Computed values

| Crystal | Symmetry | observed | Method | Result |
|---|---|---|---|---|
| CaAg2(CO3)2 | R-3, #148 | - | optB86b-vdW | density 4.54 g/cc; E_compound − E_competing phases 36 meV/atom |
| Pd2Tl | Pnma, #62 | - | r2SCAN | density 13.30 g/cc; E_compound − E_competing phases 21 meV/atom; atomisation energy per atom 3.67 eV/atom; electronic density of states at the Fermi level N(E_F) 0.42 per eV per atom |
| Ge3SiO8 | P3_221, #154 | - | r2SCAN | density 3.88 g/cc; E_compound − E_competing phases 51 meV/atom; atomisation energy per atom 5.32 eV/atom |
| Ca2Pd3O8 | C2/m | - | r2SCAN | density 5.29 g/cc; E_compound − E_competing phases 5 meV/atom; atomisation energy per atom 4.43 eV/atom |
| Cd2Sn2As3P | C2, #5 | - | r2SCAN+rVV10 | density 5.47 g/cc; E_compound − E_competing phases 2 meV/atom; atomisation energy per atom 2.95 eV/atom |
| NaGeSbTe3 | P3m1, #156 | Ge0.5Na0.5Sb0.5Te1.5 (alloy, cubic, Fm-3m): density = 5.64 g/cm³ (X-ray density, metastable, quenched) | r2SCAN | density 5.49 g/cc; E_compound − E_competing phases 34 meV/atom; atomisation energy per atom 2.74 eV/atom |
| LiTaTeO6 | R3 | - | r2SCAN | density 6.73 g/cc; E_compound − E_competing phases -19 meV/atom; atomisation energy per atom 5.28 eV/atom |
| Mn5Ga3 | P6_3/mcm, #193 | - | r2SCAN | density 6.80 g/cc; E_compound − E_competing phases 19 meV/atom; atomisation energy per atom 3.27 eV/atom; electronic density of states at the Fermi level N(E_F) 0.50 per eV per atom |
| Ni4Ga3Si | R3, #146 | - | r2SCAN | density 8.22 g/cc; E_compound − E_competing phases 36 meV/atom; atomisation energy per atom 4.40 eV/atom; electronic density of states at the Fermi level N(E_F) 0.24 per eV per atom |
| Hf2Pd2In | P4/mbm, #127 | - | PBEsol | density 12.24 g/cc; E_compound − E_competing phases 12 meV/atom; electronic density of states at the Fermi level N(E_F) 0.50 per eV per atom |
| La3AlGe3 | Imm2, #44 | - | r2SCAN | density 6.10 g/cc; E_compound − E_competing phases 35 meV/atom; atomisation energy per atom 4.71 eV/atom; electronic density of states at the Fermi level N(E_F) 0.46 per eV per atom |
| HoTaC2 | R-3m, #166 | - | PBEsol | density 12.10 g/cc; E_compound − E_competing phases -50 meV/atom; electronic density of states at the Fermi level N(E_F) 0.17 per eV per atom |
| Mg3ZnSe4 | P-43m, #215 | - | r2SCAN | density 3.71 g/cc; E_compound − E_competing phases 16 meV/atom; atomisation energy per atom 3.39 eV/atom |
| Ag2HgGeTe4 | I-4, #82 | - | r2SCAN+rVV10 | density 6.55 g/cc; E_compound − E_competing phases 7 meV/atom; atomisation energy per atom 2.73 eV/atom |
| InTaSe2 | P-6m2, #187 | - | r2SCAN+rVV10 | density 8.07 g/cc; E_compound − E_competing phases -17 meV/atom; atomisation energy per atom 4.84 eV/atom; electronic density of states at the Fermi level N(E_F) 0.36 per eV per atom |
| Y2Zn17 | R-3m, #166 | - | PBEsol | density 7.43 g/cc; E_compound − E_competing phases -12 meV/atom; electronic density of states at the Fermi level N(E_F) 0.22 per eV per atom |